DFT results

When BaPdSb2 in Cmcm (r2SCAN structure, axes a < c < b) is calculated with DFT-PBEsol (remark: without dispersion, so weakly bound layers or chains may lie too far apart), the a-axis ρ₀λ figure of merit in the constant-mean-free-path approximation is 26.3 ×10⁻¹⁶ Ω m², the (ρ₀λ)_b, constant mean free path is 64.6 ×10⁻¹⁶ Ω m², the (ρ₀λ)_c, constant mean free path is 19.6 ×10⁻¹⁶ Ω m² and the resistivity times electron mean free path (same λ for all states, from the directional mean of the conductivity) is 28.7 ×10⁻¹⁶ Ω m².

We ran DFT-PBEsol on Au2Be in I4/mmm, No. 139 (r2SCAN-relaxed structure) and found that its a-axis ρ₀λ figure of merit in the constant-mean-free-path approximation is 8.70 ×10⁻¹⁶ Ω m², its (ρ₀λ)_c, constant mean free path is 8.55 ×10⁻¹⁶ Ω m² and its resistivity times electron mean free path (same λ for all states, from the directional mean of the conductivity) is 8.65 ×10⁻¹⁶ Ω m².

We ran r2SCAN+SOC on CaGe in Cmcm (r2SCAN structure, axes c < a < b) and found that its a-axis ρ₀λ figure of merit in the constant-mean-free-path approximation is 31.9 ×10⁻¹⁶ Ω m², its (ρ₀λ)_b, constant mean free path is 54.2 ×10⁻¹⁶ Ω m², its (ρ₀λ)_c, constant mean free path is 20.1 ×10⁻¹⁶ Ω m² and its resistivity times electron mean free path (same λ for all states, from the directional mean of the conductivity) is 30.1 ×10⁻¹⁶ Ω m².

We ran hybrid DFT (HSE06) on B2 LuAu in Pm-3m (r2SCAN structure) and found that its product of bulk resistivity and electron mean free path, ρ₀λ, for constant mean free path is 10.8 ×10⁻¹⁶ Ω m².

When Ru4Al3B2 in P4/mmm, No. 123 (r2SCAN-relaxed structure) is calculated with DFT-PBEsol, the a-axis ρ₀λ figure of merit in the constant-mean-free-path approximation is 28.1 ×10⁻¹⁶ Ω m², the (ρ₀λ)_c, constant mean free path is 14.3 ×10⁻¹⁶ Ω m² and the resistivity times electron mean free path (same λ for all states, from the directional mean of the conductivity) is 21.2 ×10⁻¹⁶ Ω m².

When Au2TiAl in Fm-3m is calculated with r2SCAN+SOC (remark: not checked against measurements; the lattice has imaginary phonons at 295 K in one or more functionals), the product of bulk resistivity and electron mean free path, ρ₀λ, for constant mean free path is 13.6 ×10⁻¹⁶ Ω m².

When Nb5Ge3 in I4/mcm (r2SCAN structure) is calculated with hybrid DFT (HSE06), the a-axis ρ₀λ figure of merit in the constant-mean-free-path approximation is 22.5 ×10⁻¹⁶ Ω m², the (ρ₀λ)_c, constant mean free path is 31.2 ×10⁻¹⁶ Ω m² and the resistivity times electron mean free path (same λ for all states, from the directional mean of the conductivity) is 24.8 ×10⁻¹⁶ Ω m².

When AuSb2 in Pa-3 (r2SCAN structure) is calculated with DFT-PBEsol, the product of bulk resistivity and electron mean free path, ρ₀λ, for constant mean free path is 16.4 ×10⁻¹⁶ Ω m².

When Zr2Al in I4/mcm (r2SCAN structure) is calculated with hybrid DFT (HSE06), the a-axis ρ₀λ figure of merit in the constant-mean-free-path approximation is 17.1 ×10⁻¹⁶ Ω m², the (ρ₀λ)_c, constant mean free path is 10.2 ×10⁻¹⁶ Ω m² and the resistivity times electron mean free path (same λ for all states, from the directional mean of the conductivity) is 13.9 ×10⁻¹⁶ Ω m².

We ran LAK on SrPt2 in Fd-3m, No. 227 (r2SCAN-relaxed structure) and found that its product of bulk resistivity and electron mean free path, ρ₀λ, for constant mean free path is 12.9 ×10⁻¹⁶ Ω m².

We ran DFT (r2SCAN) on Ni3Sn in Pmmn, No. 59 (crystal structure from r2SCAN, cell edges a, c, b in order of increasing length) and found that its a-axis ρ₀λ figure of merit in the constant-mean-free-path approximation is 8.76 ×10⁻¹⁶ Ω m², its (ρ₀λ)_b, constant mean free path is 12.8 ×10⁻¹⁶ Ω m², its (ρ₀λ)_c, constant mean free path is 9.66 ×10⁻¹⁶ Ω m² and its resistivity times electron mean free path (same λ for all states, from the directional mean of the conductivity) is 10.1 ×10⁻¹⁶ Ω m².

We ran DFT (r2SCAN) on ScIr3B4 in P6_3/m, No. 176 (r2SCAN-relaxed structure) and found that its a-axis ρ₀λ figure of merit in the constant-mean-free-path approximation is 62.0 ×10⁻¹⁶ Ω m², its (ρ₀λ)_c, constant mean free path is 42.2 ×10⁻¹⁶ Ω m² and its resistivity times electron mean free path (same λ for all states, from the directional mean of the conductivity) is 53.6 ×10⁻¹⁶ Ω m².

When LiPdGa2 in Fm-3m, No. 225 (r2SCAN-relaxed structure) is calculated with r2SCAN+SOC, the product of bulk resistivity and electron mean free path, ρ₀λ, for constant mean free path is 11.5 ×10⁻¹⁶ Ω m².

We ran DFT (r2SCAN) on A15 Mo3Sn (r2SCAN-relaxed structure) and found that its product of bulk resistivity and electron mean free path, ρ₀λ, for constant mean free path is 9.85 ×10⁻¹⁶ Ω m².

When D019 Mg3Cd (r2SCAN-relaxed structure) is calculated with hybrid DFT (HSE06), the a-axis ρ₀λ figure of merit in the constant-mean-free-path approximation is 14.1 ×10⁻¹⁶ Ω m², the (ρ₀λ)_c, constant mean free path is 15.2 ×10⁻¹⁶ Ω m² and the resistivity times electron mean free path (same λ for all states, from the directional mean of the conductivity) is 14.5 ×10⁻¹⁶ Ω m².

We ran r2SCAN+SOC on D024 HfPt3 in P63/mmc (r2SCAN structure) and found that its a-axis ρ₀λ figure of merit in the constant-mean-free-path approximation is 119 ×10⁻¹⁶ Ω m², its (ρ₀λ)_c, constant mean free path is 54.9 ×10⁻¹⁶ Ω m² and its resistivity times electron mean free path (same λ for all states, from the directional mean of the conductivity) is 85.5 ×10⁻¹⁶ Ω m².